Calculated properties

crystal	symmetry	functional	reflectance (450 nm) [%]	reflectance (550 nm) [%]	reflectance (633 nm) [%]	reflectance (650 nm) [%]
Sc3Rh5B2	P4/mbm, #127	r²SCAN	39	45	52	53
HfAl4C4	P-3m1, #164	r²SCAN	20	31	34	33
Sr4CrNb3O12	Im-3m, #229	r2SCAN+U	14	9	5	4
GdPo	P-6m2	r2SCAN+rVV10	34	35	34	34
La2Te5	Cmcm, #63	r2SCAN+rVV10	31	24	48	52
BaAu2Ge2	I4/mmm, #139	r²SCAN	51	49	45	45
BaAlSi	Pnma	r²SCAN	42	38	38	39
Sr5In9	R-3m, #166	r²SCAN	62	61	61	61